According to r2SCAN+U, La2NaO6W (space group P2_1/c) has a mean W spin magnetic moment including the spin polarization it induces of 1 μ_B.